Calculated properties

r²SCAN gives TlHgCa3 in I4/mcm a net magnetization of 0.1 μ_B/atom. r²SCAN gives LuBiO3 in P3m1 a net magnetization of 0.0 μ_B/atom. r²SCAN+U gives MnSbO3 in Pnma a maximal altermagnetic spin-splitting energy of 0.23 eV, a mean altermagnetic band splitting of 0.036 eV and an E(lowest non-altermagnetic order) − E(lowest altermagnetic order) of 0.0 meV per magnetic atom. HSE06 predicts that TlNaSe2 in I-42d has a calculated E_g (direct) of 1.49 eV.